First-principles data

the gallium aluminum indium oxide Ga2AlInO6 [R3] was studied in DFT-PBE (remark: doubtful), where its hole effective mass mh* harmonically averaged over directions equals 1.528 m_0.